Simulation summary

Q: What does r²SCAN give for orthorhombic BaZnCl$_4$ (space group Pbcn)?
A: The mass per unit volume is 3.32 g/cc, the decomposition energy ΔE$_d$ (compound minus competing phases) is -9 meV atom⁻¹ and the cohesive energy (E$_{coh}$) is 3.63 eV per atom.

Q: What does r²SCAN give for orthorhombic Pt$_2$MnSi (space group Cmcm)?
A: The mass per unit volume is 13.17 g/cc, the decomposition energy ΔE$_d$ (compound minus competing phases) is 2 meV atom⁻¹, the cohesive energy (E$_{coh}$) is 5.54 eV per atom and the electronic DOS g(E$_F$) is 0.23 per eV per atom.

Q: What does r²SCAN give for tetragonal Y$_2$Zr$_2$Rh (space group I4/mmm)?
A: The mass per unit volume is 6.27 g/cc, the decomposition energy ΔE$_d$ (compound minus competing phases) is 198 meV atom⁻¹, the cohesive energy (E$_{coh}$) is 5.22 eV per atom and the electronic DOS g(E$_F$) is 1.22 per eV per atom.

Task: estimate the vdW-DF3-opt2 result for ZrSe5 (space group Cmcm).
Answer: mass per unit volume 5.19 g/cc, decomposition energy ΔE$_d$ (compound minus competing phases) 21 meV atom⁻¹ and electronic DOS g(E$_F$) 0.01 per eV per atom

Q: What does r²SCAN give for hexagonal TmCd$_2$ (space group P6/mmm)?
A: The mass per unit volume is 9.33 g/cc, the decomposition energy ΔE$_d$ (compound minus competing phases) is -23 meV atom⁻¹ and the electronic DOS g(E$_F$) is 0.61 per eV per atom.

Task: estimate the r²SCAN result for Ba8Pt3P (space group R-3m).
Answer: mass per unit volume 5.03 g/cc, decomposition energy ΔE$_d$ (compound minus competing phases) 36 meV atom⁻¹, cohesive energy (E$_{coh}$) 3.83 eV per atom and electronic DOS g(E$_F$) 0.56 per eV per atom

Task: estimate the r²SCAN result for tetragonal Ti$_2$WPd (space group P4/mmm).
Answer: mass per unit volume 10.20 g/cc, decomposition energy ΔE$_d$ (compound minus competing phases) -2 meV atom⁻¹, cohesive energy (E$_{coh}$) 5.71 eV per atom and electronic DOS g(E$_F$) 0.63 per eV per atom

Task: estimate the r²SCAN result for rhombohedral Y$_2$Zr$_2$N$_3$ (space group R$\bar{3}$m).
Answer: mass per unit volume 6.21 g/cc, decomposition energy ΔE$_d$ (compound minus competing phases) 107 meV atom⁻¹, cohesive energy (E$_{coh}$) 6.46 eV per atom and electronic DOS g(E$_F$) 0.55 per eV per atom

Task: estimate the vdW-DF3-opt2 result for trigonal Mg$_2$In$_2$Se$_4$S (space group P$\bar{3}$m1).
Answer: mass per unit volume 4.62 g/cc and decomposition energy ΔE$_d$ (compound minus competing phases) 36 meV atom⁻¹

Task: estimate the r²SCAN result for PbMg2N (space group P-3m1).
Answer: mass per unit volume 6.28 g/cc, decomposition energy ΔE$_d$ (compound minus competing phases) 182 meV atom⁻¹, cohesive energy (E$_{coh}$) 3.18 eV per atom and electronic DOS g(E$_F$) 0.29 per eV per atom

Task: estimate the r²SCAN result for monoclinic LiCa$_3$Si$_2$N$_5$ (space group C2/c).
Answer: mass per unit volume 3.11 g/cc, decomposition energy ΔE$_d$ (compound minus competing phases) -10 meV atom⁻¹ and cohesive energy (E$_{coh}$) 5.07 eV per atom

Task: estimate the r²SCAN result for Ag5Au4Zn2 (space group P-1).
Answer: mass per unit volume 13.12 g/cc, decomposition energy ΔE$_d$ (compound minus competing phases) 28 meV atom⁻¹, cohesive energy (E$_{coh}$) 2.91 eV per atom and electronic DOS g(E$_F$) 0.26 per eV per atom

Q: What does r²SCAN give for SrZn2O3 (space group P212121)?
A: The mass per unit volume is 4.81 g/cc, the decomposition energy ΔE$_d$ (compound minus competing phases) is 142 meV atom⁻¹ and the cohesive energy (E$_{coh}$) is 4.16 eV per atom.

Q: What does r²SCAN+rVV10 give for monoclinic HgIn$_4$Te$_3$ (space group C2/m)?
A: The mass per unit volume is 6.36 g/cc, the decomposition energy ΔE$_d$ (compound minus competing phases) is 101 meV atom⁻¹, the cohesive energy (E$_{coh}$) is 2.59 eV per atom and the electronic DOS g(E$_F$) is 0.06 per eV per atom.

Task: estimate the r²SCAN+rVV10 result for trigonal HgGeTe (space group P3m1).
Answer: mass per unit volume 8.19 g/cc, decomposition energy ΔE$_d$ (compound minus competing phases) 133 meV atom⁻¹, cohesive energy (E$_{coh}$) 2.40 eV per atom and electronic DOS g(E$_F$) 0.21 per eV per atom

Task: estimate the r²SCAN result for VCoSi (space group Pnma).
Answer: mass per unit volume 6.41 g/cc, decomposition energy ΔE$_d$ (compound minus competing phases) -32 meV atom⁻¹ and cohesive energy (E$_{coh}$) 5.24 eV per atom

Task: estimate the vdW-DF3-opt2 result for rhombohedral Ba$_4$O$_3$ (space group R$\bar{3}$m).
Answer: mass per unit volume 5.54 g/cc, decomposition energy ΔE$_d$ (compound minus competing phases) 43 meV atom⁻¹ and electronic DOS g(E$_F$) 0.43 per eV per atom

Task: estimate the r²SCAN result for orthorhombic BiMoO$_4$ (space group Cmcm).
Answer: mass per unit volume 7.54 g/cc, decomposition energy ΔE$_d$ (compound minus competing phases) 8 meV atom⁻¹, cohesive energy (E$_{coh}$) 5.04 eV per atom and electronic DOS g(E$_F$) 0.19 per eV per atom

Q: What does r²SCAN give for monoclinic Ag$_2$MgSiSe$_3$S (space group Cm)?
A: The mass per unit volume is 4.61 g/cc, the decomposition energy ΔE$_d$ (compound minus competing phases) is 53 meV atom⁻¹ and the cohesive energy (E$_{coh}$) is 3.47 eV per atom.

Task: estimate the r²SCAN result for rhombohedral FeRh$_5$Ga$_4$ (space group R$\bar{3}$m).
Answer: mass per unit volume 10.47 g/cc, decomposition energy ΔE$_d$ (compound minus competing phases) -1 meV atom⁻¹, cohesive energy (E$_{coh}$) 4.98 eV per atom and electronic DOS g(E$_F$) 0.36 per eV per atom

Q: What does r²SCAN give for Nb2Co (space group I4/mcm)?
A: The mass per unit volume is 8.80 g/cc, the decomposition energy ΔE$_d$ (compound minus competing phases) is -6 meV atom⁻¹, the cohesive energy (E$_{coh}$) is 5.93 eV per atom and the electronic DOS g(E$_F$) is 0.83 per eV per atom.

Task: estimate the r²SCAN+rVV10 result for hexagonal MgRh$_2$ (space group P6$_3$/mmc).
Answer: mass per unit volume 8.19 g/cc, decomposition energy ΔE$_d$ (compound minus competing phases) 35 meV atom⁻¹, cohesive energy (E$_{coh}$) 4.76 eV per atom and electronic DOS g(E$_F$) 0.64 per eV per atom

Experiment gives MoSe2 (hexagonal, P63/mmc) a density of 6.9 g/cm³ (298 K).
Task: estimate the rev-vdW-DF2 result for 3R-molybdenum diselenide.
Answer: mass per unit volume 6.86 g/cc and decomposition energy ΔE$_d$ (compound minus competing phases) -265 meV atom⁻¹

As measured, Ca3N2 (β, pseudohexagonal) has a density of 2.67 g/cm³ (theoretical (X-ray) density).
Task: estimate the r²SCAN result for beta-calcium nitride.
Answer: mass per unit volume 2.72 g/cc, decomposition energy ΔE$_d$ (compound minus competing phases) 17 meV atom⁻¹ and cohesive energy (E$_{coh}$) 4.10 eV per atom

Q: What does r²SCAN+rVV10 give for Tm3NiRhIn4 (space group P-6)?
A: The mass per unit volume is 9.91 g/cc, the decomposition energy ΔE$_d$ (compound minus competing phases) is 25 meV atom⁻¹ and the electronic DOS g(E$_F$) is 0.44 per eV per atom.

Q: What does r²SCAN+rVV10 give for monoclinic YSb$_3$Te$_6$ (space group P2$_1$/m)?
A: The mass per unit volume is 6.08 g/cc, the decomposition energy ΔE$_d$ (compound minus competing phases) is 33 meV atom⁻¹ and the cohesive energy (E$_{coh}$) is 3.26 eV per atom.

Q: What does r²SCAN give for cubic LiHoRh$_2$ (space group Fm$\bar{3}$m)?
A: The mass per unit volume is 9.88 g/cc, the decomposition energy ΔE$_d$ (compound minus competing phases) is 60 meV atom⁻¹ and the electronic DOS g(E$_F$) is 0.36 per eV per atom.

Q: What does rev-vdW-DF2 give for Sc2N (space group R-3m)?
A: The mass per unit volume is 3.66 g/cc, the decomposition energy ΔE$_d$ (compound minus competing phases) is 33 meV atom⁻¹ and the electronic DOS g(E$_F$) is 0.73 per eV per atom.

Q: What does r²SCAN give for hexagonal ScRuGe (space group P$\bar{6}$2m)?
A: The mass per unit volume is 7.52 g/cc, the decomposition energy ΔE$_d$ (compound minus competing phases) is -119 meV atom⁻¹, the cohesive energy (E$_{coh}$) is 5.58 eV per atom and the electronic DOS g(E$_F$) is 0.28 per eV per atom.

Task: estimate the LDA result for cubic MgAl$_7$ (space group Fm$\bar{3}$m).
Answer: mass per unit volume 2.70 g/cc, decomposition energy ΔE$_d$ (compound minus competing phases) 11 meV atom⁻¹ and electronic DOS g(E$_F$) 0.33 per eV per atom

Task: estimate the r²SCAN result for cubic Ca$_2$HgTl (space group Fm$\bar{3}$m).
Answer: mass per unit volume 7.31 g/cc, decomposition energy ΔE$_d$ (compound minus competing phases) -1 meV atom⁻¹, cohesive energy (E$_{coh}$) 2.25 eV per atom and electronic DOS g(E$_F$) 0.52 per eV per atom

Task: estimate the r²SCAN result for trirutile cobalt tantalate.
Answer: mass per unit volume 8.35 g/cc, decomposition energy ΔE$_d$ (compound minus competing phases) -26 meV atom⁻¹ and cohesive energy (E$_{coh}$) 6.88 eV per atom